* CuNbO3 (space group #12): DFT-r2SCAN calculated band gap 1.13 eV; vs experiment: band gap 2.0 eV (monoclinic)
* beryllium fluoride (space group #140): DFT-HSE06 calculated band gap 10.89 eV
* CuMnO2 (space group C2/m): DFT-r2SCAN calculated band gap 0.89 eV
* SiPN3 (space group #8): DFT-HSE06 calculated band gap 5.22 eV
* magnesium cyanamide (space group #119): r2SCANh calculated band gap 4.91 eV
* Be3Cl2F4 (space group C2/c): DFT-HSE06 calculated band gap 8.03 eV
* Ag3I2Br (space group #139): r2SCAN+rVV10 calculated band gap 1.17 eV
* Tl2GeTeO6 (space group #146): DFT-HSE06 calculated band gap 3.19 eV
* Rb2Sr(O2)2Ne (space group I-42d): DFT-r2SCAN calculated band gap 3.33 eV
* CuInCl4 (space group #112): DFT-HSE06 calculated band gap 2.89 eV
* Li2Ti3Ag5 (space group P4/nmm): DFT-PBEsol calculated band gap 0.00 eV
* LiNbN2 (space group #15): r2SCAN+rVV10 calculated band gap 0.71 eV
* OsB (space group P-6m2): DFT-PBE calculated band gap 0.00 eV
* Fr2GeH6 (space group #160): DFT-HSE06 calculated band gap 3.58 eV
* Sc2NiAs2 (space group P63mc): DFT-HSE06 calculated band gap 0.00 eV
* CuPN2 (space group Pna21): DFT-HSE06 calculated band gap 3.84 eV
* ordered EuTe0.5S0.5 (space group #166): DFT-PBE calculated band gap 0.00 eV
* LiMn6Ge6 (space group #191): DFT-PBE calculated band gap 0.00 eV
* Ba4CuFe3O12 (space group Im-3m): r2SCAN+U calculated band gap 0.00 eV
* TaI4Br (space group P-1): DFT-HSE06 calculated band gap 1.74 eV
* MoB2O6 (space group #3): DFT-HSE06 calculated band gap 3.57 eV
* MoSI (space group #216): HSE06 with spin-orbit coupling calculated band gap 1.66 eV
* scheelite rubidium pertechnetate: DFT-PBE calculated band gap 3.53 eV
* Ni16Cu6Si7 (space group #225), spin polarization neglected: DFT-r2SCAN calculated band gap 0.00 eV